DFT results

MgHN (Ama2, no. 40), (110) surface, 5.3 Å film
functional: HSE06
VBM depth below vacuum: 5.13 eV

MgCrO3 (R-3), (10-11) surface, 8.2 Å film
functional: HSE06
VBM depth below vacuum: 5.28 eV

Th2N2Se (P-3m1), (11-20) surface, 6.0 Å film
functional: HSE06
VBM depth below vacuum: 4.35 eV

zirconium trisulfide (ZrS₃), ultrathin sheet
functional: SCAN
VBM depth below vacuum: 6.32 eV

K₂CuIrH₆ (P-3m1, no. 164), (11-20) surface, 11.3 Å film
functional: HSEsol
VBM depth below vacuum: 4.34 eV

potassium manganese fluoride (KMnF₃) (P2₁/m, no. 11), (100) surface, 8.8 Å film
functional: r2SCAN
remark: not the ground state
VBM depth below vacuum: 4.26 eV

Ba₂SrCl₆ (Immm, no. 71), (110) surface, 8.2 Å film
functional: r2SCAN
VBM depth below vacuum: 7.42 eV

SrAl₂TiO₆ (C2/c, no. 15), (010) surface, 11.0 Å film
functional: r2SCAN
VBM depth below vacuum: 6.76 eV

RbNaPb₂As₂ (P3m1, no. 156), (11-20) surface, 10.7 Å film
functional: PBEsol
VBM depth below vacuum: 3.38 eV

MoTlOI₄ (C2, no. 5), ultrathin sheet, 1 layer
functional: r2SCAN
remark: not the ground state
VBM depth below vacuum: 5.95 eV

strontium hexafluorogermanate (SrGeF₆) (R-3m, no. 166), (11-20) surface, 10.7 Å film
functional: BEEF-vdW
VBM depth below vacuum: 9.70 eV

AgCoCl3 (Cmc21), sheet, 2 layers
functional: r2SCAN+rVV10
remark: not the ground state
VBM depth below vacuum: 6.65 eV